DFT results

compound, space group, system, theory, electron affinity [eV]
B₂CuO₁₆S₄(1̄ 1 1) surface, P1̄, "top layer a half layer of O, then 2 O, B, O, a half layer of O and O, from the bulk band edges", r2SCAN, 7.07
Hf₇O₁₆Zr(1 0 1) surface, I4̄m2, "top layer 2 O, then 2 O and Hf₃Zr, from the bulk band edges", r2SCAN, 2.46
AlGa₃P₄(1 1 0) surface, P4̄3m, "top layer Ga₂P₂, then GaAlP₂, from the bulk band edges", HSE06, 3.62
Mg3P2, Ia-3, "(111) surface, ending in 3 Mg over 3 Mg and 3 Mg, from the bulk band edges", r2SCAN, 2.45
BeMgP₄Si₂(1 0 1) surface, I4̄, "top layer P, then Be, from the bulk band edges", r2SCAN, 4.54
stephanite (Ag₅S₄Sb), -, "(1 0 0) slab, top layer S, then 2 Ag, from the bulk band edges", HSE06, 4.12
Cu₂GaInSe₄(0 0 1) surface, I4̄2m, "top layer a half layer of Cu, then 2 Se, from the bulk band edges", HSE06, 4.40
orthorhombic KCdF3, Pnma, "(010) surface, ending in F over Cd, from the bulk band edges", r2SCAN, 2.83
B₂Ca₂O₅(1 0 2) surface, P2₁2₁2₁, "top layer O (out of CaBO₂), then Ca (out of CaO), BO, O (out of CaO), CaBO (out of CaBO₂) and CaO₂, from the bulk band edges", r2SCAN, 0.29
Al₄BaSe₇(0 1 0) surface, Pc, "top layer Se (out of 3 Se), then Se, from the bulk band edges", HSE06, 3.36
CuGaSTe(1 1 0) surface, Cc, "top layer Cu, then Te, from the bulk band edges", HSE06, 3.86
Ag₄BaTe₃(1 0 2) surface, P4/mmm, "top layer Ag, then AgTe, from the bulk band edges", HSE06, 3.83
CuFSeSr(1 0 1) surface, P4/nmm, "top layer Se, then CuF, from the bulk band edges", r2SCAN, 2.54
Ba₃Se₇Zr₂(0 0 1) surface, I4/mmm, "top layer Se, then Ba, from the bulk band edges", HSE06, 3.75
MgH₄C₄O₆(1 1 1) surface, C2/c, "top layer a half layer of H, then O, from the bulk band edges", HSE06, 2.37
F₃ISn₂(1 7 2) surface, Cmcm, "top layer Sn0.5I0.5 (out of F3ISn2), then Sn1.5I0.5F3 (out of F3ISn2) and F3ISn2, from the bulk band edges", r2SCAN, 2.89